Simulation summary

SnGa₄Sb₂Te (space group I4̄2m, No. 121), point defect Caᵢ; r2SCAN+rVV10 (remark: may include the filling of a band); single-atom calcium binding energy in the host: -0.37 eV; intercalation voltage for one added Ca atom: -0.19 V